Computed values

Crystal; Space group; System; Method; Remark; Result
CuCNTe; R3m; -; MACE-MPA-0 (machine-learned potential); -; volume 23.9 Å³ per atom
Cr4N; P-43m, cubic; -; revPBE; doubtful: it includes the strain energy of another functional's geometry; formation energy 0.40 eV per atom
Co3Ni2Ru; P-3m1; -; rev-vdW-DF2; -; "density of states within about 0.2 eV of the Fermi level 1.327 states/eV per atom; spin polarisation near the Fermi level -44.59 %; largest spin moment on one atom 1.658 μB"
BiInSnTe4; -; 2D form, -0.75% equibiaxial in-plane strain; GGA-PBE; doubtful; electron affinity 4.49 eV